Simulation summary

TiWO5 (#31), same cell size and shape as HfWO5 | DFT (PBEsol) | computed band gap 0.9 eV
In4GaAlSb6 (P3m1) | RPBE (remark: doubtful: it includes the strain energy of another functional's geometry) | formation energy -0.1 eV per atom
β-quartz SiO2 | r2SCAN meta-GGA (remark: doubtful: it includes the strain energy of another functional's geometry) | energy relative to the P41212 structure 5.12 meV/atom
LiInB2C2 (#164) | DFT (PBE) (remark: doubtful: it includes the strain energy of another functional's geometry) | formation energy 0.0 eV per atom
GeSi2O6 (#21), -2% (100) biaxial strain | HSE06@PBE | computed band gap 6.5 eV
Mn2Fe3PdNi4 (#99), uniaxial [110] strain of +1.5%, laterally clamped | DFT (PBE) | mean distance to the nearest neighbour 2.535 Å | shortest distance from Fe to its first shell of neighbours 2.510 Å | longest distance from Fe to its first shell of neighbours 2.702 Å
FeCoPtNi (#47), under uniaxial strain of +1.6% in the [001] direction | PET-OMat-S (machine-learned potential) | energy relative to the unstrained cell 1.969 meV/atom | uniaxial stress, positive in tension 3.199 GPa
MgZnO2 (P-4m2) | DFT-LDA | volume 11 Å³ per atom
ZnB4Sn (#47), at a pressure of 16 GPa | PET-MAD-S 1.6 (machine-learned potential) | volume 10 Å³ per atom
Hg2ZnTe3 (#5), +2% equibiaxial strain in (100), other strain components zero | DFT (PBEsol) | mean distance to the nearest neighbour 2.689 Å | shortest distance from Te to its first shell of neighbours 2.652 Å | longest distance from Te to its first shell of neighbours 3.144 Å
Bi4Mn3FeO12 (#146) | PBE+U | volume 13 Å³ per atom
Pb2STe (P3m1) | HSE06 hybrid DFT | computed smallest direct gap 1.661 eV
Zn2SSe (P-4m2) | HSE06@PBE | computed band gap 2.7 eV
CoNi3Si8 (#12), under uniaxial strain of -1% in the [010] direction | DFT-LDA | volume 13 Å³ per atom
PtAl7 (#166) | PET-OMat-S (machine-learned potential) | lowest optical phonon at the zone centre (negative if imaginary) 39.34 cm⁻¹
Ni2P (#189), under uniaxial strain of -1.2% in the [0001] direction | r2SCAN meta-GGA | density of states within about 0.2 eV of the Fermi level 0.558 states/eV per atom | uniaxial stress, positive in tension -1.579 GPa